DFT results

According to PBE+D3(BJ), a 2D form of ordered WSe₁.₇₅S₀.₂₅ (R3m) (1 layer thick) (remark: doubtful) has an E_vac − E_VBM of 5.0 eV.
According to HSE, a neutral Ba vacancy (site 1 of 2) in MnBa₂O₃ (C2/c) (24-atom host supercell) (remark: not the ground state) has a theoretical largest spacing between adjacent energy levels near the Fermi level of 1.415 eV, a theoretical energy of the lowest unoccupied state relative to the highest occupied state of 1.415 eV, a cell spin magnetic moment of 18 μB and a maximum spin magnetic moment on a single atom of 3.794 μB.
According to LDA, SnMo₂TaSe₈ (P-6m2) has a theoretical band gap Eg of 0.0 eV.
According to GGA-PBEsol, Sn incorporated on the Bi sublattice in indium monobismuthide (P4/nmm) (6.25% Sn substitution) has an a-axis lattice constant of 4.880 Å, a c-axis length of 4.867 Å, an average distance from the impurity site to the 4 nearest atoms of 3.147 Å and a ΔV_atom/V_atom of -0.842 %.